DFT results

Calculations on the reaction HfCp2Cl2 → C10H9Cl2Hf* + H* (by C-H scission; HfCp2Cl2 = dichlorobis(cyclopentadienyl)hafnium) at a full inhibitor layer of bis(dimethylamino)dimethylsilane (bound by SiMe2(NMe2)2 → SiC6H17N2* + ½ H2; 1.9 per nm²) on bare Ru(0001) (1.57 nm² cell) with r2SCAN+rVV10 (remark: an unconfirmed saddle; the inhibitors move aside, over an unknown barrier) yield a Bader charge of the reacting Ru atom at the transition state of 0.07 e, a Bader charge of the reacting C atom at the transition state of -0.26 e and a Bader charge of the reacting H atom at the transition state of -0.03 e.